Computed values

With harmonic transition-state theory on RPBE//rev-vdW-DF2, we obtain for the reaction CuO(Cp)* → Cu(Cp)* + O* on Cu(111) (remark: the saddle has no imaginary mode on a rigid slab) a log10 of the forward rate constant in s⁻¹ (200 °C) of 10.0, a log10 of the forward rate constant in s⁻¹ (300 °C) of 10.4, a log10 of the forward rate constant in s⁻¹ (400 °C) of 10.7 and a log10 of the backward rate constant in s⁻¹ (300 °C, per site at unit coverages) of 7.2.
With ωB97M-V/SMD//B3LYP-D4, we obtain for the third intermediate in the aqueous cleavage of the Si-N bond of Si(OSiH3)(NH2)2-NHSiH3 (a cluster model of silicon oxynitride) by HF with H3O⁺ (3 further explicit waters, etchant at 1 mol/L, its parts already together, associative path; at this point: adduct) a Si-N Wiberg bond order (bond to the leaving group) of 0.65, an intrinsic atomic orbital charge on the central Si of 1.80 e, an intrinsic atomic orbital charge on the leaving N of -1.17 e and a Si-F Wiberg bond order (new bond) of 0.50.
Calculations on pseudomorphic Au on Nb(100) (1 monolayer) with r2SCAN+rVV10 yield a work function of 4.92 eV, a shortest distance from the first layer to substrate Nb of 2.82 Å, a Bader charge per atom of the first layer of -0.72 e, a magnitude of the top layer's Hirshfeld spin moment per atom of 0.00 μB and a top layer's d-band centre relative to the Fermi level of -4.30 eV.
With CCSD(T)//PBE0-D3(BJ), we obtain for the gas-phase reaction Cu(hfac)(vtms) + H2 → CuH(vtms) + Hhfac (hfac: hexafluoroacetylacetonato, vtms: vinyltrimethylsilane) (remark: not checked against measurements) a reaction enthalpy at 298 K of 182.2 kJ/mol.